Simulation summary

With r²SCAN+rVV10//rev-vdW-DF2, we obtain for an adlayer of atomic C on Si-terminated tetragonal WSi2(112) (1.24 nm² cell) (remark: not checked against measurements; the surface itself rearranges; lies above a mixture of thinner and denser layers in rev-vdW-DF2) an E$_{f}$ per adsorbate at 4.8 nm⁻² (average, referenced to CH$_{4}$(g) and H$_{2}$(g)) of 2.42 eV and an E$_{f}$ per adsorbate at 7.2 nm⁻² (average, referenced to CH$_{4}$(g) and H$_{2}$(g)) of 2.45 eV.
With GGA-PBEsol, we obtain for Ga on B's site in zinc-blende BP (F-43m) (neutral) a separation between the gallium atom and each of its 4 nearest phosphorus atoms of 2.19 Å and a Ga–P bond-stretching force constant (4 nearest P neighbours) of 13.2 eV/Å².
Calculations on the reaction SiH2* → Si* + H2(g) (elimination from an adsorbed fragment; the group's H leaves with one of its own H atoms) bridging the two atoms of one dimer (Ge and Ge) on otherwise clean Ge(001)-2×1 (2.56 nm² cell) with rev-vdW-DF2//r²SCAN+rVV10 (remark: not checked against measurements; a higher saddle may lie on the way; the saddle covers only part of the step) yield a barrier height of 1.57 eV and a reverse activation barrier measured from the adsorbed final state of 0.60 eV.
Calculations on an isolated Co adatom on Cu(111) under 1.5% biaxial compressive strain with transition-state theory on r²SCAN+rVV10 (remark: not checked against measurements; only a scale, as the barrier is under 3 kT) yield an adatom hop rate per path along the easy diffusion direction at 25 °C of 7.4e+11 s⁻¹, an adatom hop rate per path along the easy diffusion direction at 100 °C of 9e+11 s⁻¹, an adatom hop rate per path along the easy diffusion direction at 250 °C of 1.1e+12 s⁻¹ and an adatom hop rate per path along the easy diffusion direction at 400 °C of 1.3e+12 s⁻¹.
With r²SCAN + transition-state theory with a kT/h prefactor, we obtain for a Si₂O≡Si• centre near the interface of SiO$_{2}$ on Si$_{0.75}$Ge$_{0.25}$(001) pseudomorphically strained to Si (0.7 Å into the Si0.75Ge0.25 from interface 2, total charge -1, reaction: Si-H → H in one of that atom's back bonds) (remark: one path at one site in one model; a carrier stays in the bands, so the reacting atoms have another charge; the same calculation in HSE06 missed its lab check) a lg(k$_{f}$/s⁻¹), ZPE-corrected, at 125 °C of -9.9 and a lg(k$_{f}$/s⁻¹), ZPE-corrected, at 400 °C of -0.4.
Calculations on the reaction Hf(MeCp)2Me(OMe) → C14H19HfO* + H* (by C-H scission; Hf(MeCp)2Me(OMe) = methoxo(methyl)bis(methylcyclopentadienyl)hafnium) at a full inhibitor layer of 3-hexyne (bound by hexyne → C6H9* + ½ H2; 3.4 per nm²), less one molecule per cell, on bare tungsten(110) (1.48 nm² cell, gas at 10 Pa) with transition-state theory on r²SCAN+rVV10 (remark: not checked against measurements; an unconfirmed saddle; assumes that the H is carried off; with estimated vibrations) yield a log10 of the site-normalised net rate (s⁻¹) at 150 °C, parallel reactions not considered of -3.5, a log10 of the site-normalised net rate (s⁻¹) at 250 °C, parallel reactions not considered of -3.6 and a log10 of the site-normalised net rate (s⁻¹) at 350 °C, parallel reactions not considered of -3.7.
With HSE06 + Boltzmann transport with a constant relaxation time, we obtain for BaCuSn$_{2}$ (Cmcm) (r2SCAN structure, axes c < a < b) (remark: the same calculation in r2SCAN missed its lab check on Hall coefficients for a constant mean free path; so anisotropic that a polycrystal's value can lie far from the mean) an initial slope dρ_H/dB of the ordinary Hall resistivity for B ∥ a at 295 K (negative if electron-like) of 5.49 ×10⁻¹⁰ m³/C, an ordinary Hall coefficient for B ∥ b and ω$_{cτ}$ ≪ 1 at 295 K (R$_{H}$ < 0 for electrons) of -0.535 ×10⁻¹⁰ m³/C, an ordinary weak-field Hall coefficient at 295 K with the field along the c axis (negative for electron-like carriers) of -0.524 ×10⁻¹⁰ m³/C and an ordinary R$_{H}$ at 295 K (low-field limit, directional average, negative if electron-like) of 1.48 ×10⁻¹⁰ m³/C.
With r²SCAN+rVV10, we obtain for a single Cu adatom on one layer of pseudomorphic Ag on Ru(0001) (remark: not checked against measurements; the added element's arrangement is assumed) a lowest-barrier direction's hop activation energy of 0.060 eV.
With DD-r²SCAN, we obtain for H in an interstitial position adjacent to a substitutional N impurity at the O site in m-HfO$_{2}$ (on the O site with 3 Hf neighbours at a mean 2.08 Å, net spin 1 μB at charge +3 and 0 μB at charge +2, in a metastable form at charge +2) (remark: one charge is never the lowest (negative U); it has rearranged away from the named sites; the pair isn't bound at some charges; such barriers missed their lab check, and real ones can be far lower) a Marcus electron-capture barrier, q = +3 of 1.07 eV.
With r²SCAN, we obtain for an O vacancy with added N near the interface of amorphous HfO2 on amorphous InGa3Zn2O8 (1.0 Å into the amorphous HfO2 from interface 1) (remark: one site in one model; includes a wider rearrangement of the stack; not checked against measurements) an E$_{bind}$ of N (isolated-atom reference, positive = stable against loss of the atom), same charge +1 with and without the atom of 4.49 eV.
Calculations on polar orthorhombic (Pca21) Hf0.25Zr0.75O2 with Ce on 3.12% of the cation sites (stress-free, one quasi-random Zr24Hf7CeO64 cell) with HSE yield an orientationally averaged static dielectric constant, clamped cell of 24.4, a static relative permittivity ε$_{r}$ along the long axis a at constant strain of 20.8, an ε$_{b}$ at fixed strain (static) of 26.3 and a static dielectric constant along the polar c axis at fixed strain of 26.2.
With HSE06 (partly with r²SCAN force constants) + T-matrix and Boltzmann transport, we obtain for Sc on In's site in zinc-blende InAs (F-43m) (neutral, 1e20 defects/cm³) (remark: the same calculation in r2SCAN missed its lab check) a lattice thermal conductivity at 300 K with defect scattering from the mass difference only of 23.1 W/mK and a lattice thermal conductivity κ$_{L}$ at 300 K including only the force-constant perturbation of the defect of 18.4 W/mK.
With harmonic transition-state theory on optB88-vdW//rev-vdW-DF2, we obtain for dissociation of adsorbed CH$_{3}$CNCH$_{3}$ into adsorbed CH$_{3}$NCCH$_{2}$ and an adsorbed H atom on Si-terminated IrSi(011) (axes b < a < c) (remark: the same calculation in rev-vdW-DF2 missed its lab check on barriers) a base-10 logarithm of the forward reaction rate constant in s⁻¹ at 200 °C of 0.4, a base-10 logarithm of the forward reaction rate constant in s⁻¹ at 300 °C of 2.5, a base-10 logarithm of the forward reaction rate constant in s⁻¹ at 400 °C of 4.0 and a base-10 logarithm of the per-site reverse rate constant in s⁻¹ at 300 °C and unit coverages of 6.5.
With r²SCAN+rVV10, we obtain for the etch step (*Si)2SiCl2 + Cl(g) → (*Si)SiCl3 + *Si• (Cl• breaking the Si-Si back bond; once the site has reacted with 1 Cl2) on Si(100)-(2×1), with one Cl on each dimer atom (1.18 nm² cell) (remark: includes the strain of a crowded layer; without the halogen atom's spin-orbit coupling) a ΔZPE of adsorption before reaction of 0 eV.
Calculations on adsorbed WF$_{6}$ on a bare β-Ga$_{2}$O$_{3}$ (010) surface (coverage 0.73 per nm², intact) with HSE06-D3//r²SCAN+rVV10 (remark: not checked against measurements; the surface is metastable, as it has a lower form; at best metastable, as a reacted form is lower in r2SCAN+rVV10; a bond of the surface opens) yield an adsorption energy (negative if bound) of -2.60 eV.
With r²SCAN+rVV10//rev-vdW-DF2, we obtain for WCl2 (Cmce) (remark: not checked against measurements) a ΔE$_{f}$ of -0.95 eV atom⁻¹. When it is measured, the formation enthalpy is -61 kcal/mol (298 K).
With one-shot HSE06 on r²SCAN+rVV10 orbitals and geometries, we obtain for an antipolar o-ZrO$_{2}$ (100) film (Pbca, freestanding, 6 cation layers thick) (indexed on a 10.1 × 5.3 × 5.1 Å cell, 1×2 cell, bare) (remark: not checked against measurements) a surface energy per unit area (mean of both faces) of 1.75 J/m², a relative energy ΔE referenced to monoclinic P21/c bulk of 542.8 meV per cation and a ΔE$_{bulk}$ of the parent phase relative to the m-phase (P21/c) of 54.5 meV per cation.
Calculations on CCC adsorbed on Ni-terminated δ-Ni2Si(100) (axes b < a < c) with rev-vdW-DF2 (remark: this method missed its lab check) yield a ΔE$_{f}$ [CH$_{4}$(g)/H$_{2}$(g) reference] of 6.29 eV.
Calculations on gaseous HfCl(NMe2)2⁺ (cation of: chlorobis(dimethylamido)hafnium) with ωB97M-V//ωB97X-D3(BJ) yield a spin multiplicity of the ground state of 1.
Calculations on an isolated neutral N–Ru atom pair (lowest electronic state found, relative to the separate atoms) with scalar-relativistic MP2 (remark: not checked against measurements) yield an interatomic potential at 0.15 Å of 10108.7 eV, an interatomic potential at 0.2 Å of 5952.7 eV, an interatomic potential at 0.25 Å of 3745.1 eV, an interatomic potential at 0.3 Å of 2446.5 eV, an interatomic potential at 0.35 Å of 1659.3 eV and an interatomic potential at 0.4 Å of 1167.2 eV.
With RPBE//rev-vdW-DF2, we obtain for the reaction HI* + Cl* → HCl* + I* on Mo(110) precovered with 8.9 Cl per nm² (1.12 nm² cell) (remark: the layer rearranges into a higher form than its reference, and a lower one may exist) a reverse activation barrier from the separately adsorbed products of 0.98 eV.
With r²SCAN+rVV10, we obtain for the reaction P-O + H2 → P-H + H-O of one molecule with one P-O bond in amorphous phosphosilicate with a 1:8 phosphorus-to-silicon atom ratio (represented by Si$_{32}$P$_{4}$O$_{74}$) (at one 1.55 Å bond picked for a low transition state, with the attacked P bonded to 4 O, and the leaving O to 1 P and 1 Si at an angle of 147° to the bond) (remark: not checked against measurements; the glass is a bond-switching model) a pre-reactive complex energy relative to the separated reactants (free molecule and empty glass) of -0.03 eV.
Calculations on gaseous GeMe2(vinyl) (name: dimethyl(vinyl)germanium) with binary-encounter-Bethe (BEB) theory on Hartree-Fock orbitals with an ωB97M-V threshold (remark: not checked against measurements) yield a peak total electron-impact ionisation cross-section of 14.5 Å² and an electron energy E$_{max}$ at peak ionization cross section of 68 eV.
With RPBE, we obtain for NiAl (Pm$\bar{3}$m) (under a constant hydrostatic pressure of 8 GPa, in tension along [100], other stresses relaxed, stress and strain counted from the hydrostatic state) (remark: past the first instability in r2SCAN) a true tensile stress at 55% strain of 43.9 GPa, a true tensile stress at 57.5% strain of 44.5 GPa, a true tensile stress at 60% strain of 44.7 GPa, a true tensile stress at 62.5% strain of 44.7 GPa, a true tensile stress at 65% strain of 44.4 GPa and a true tensile stress at 67.5% strain of 43.8 GPa.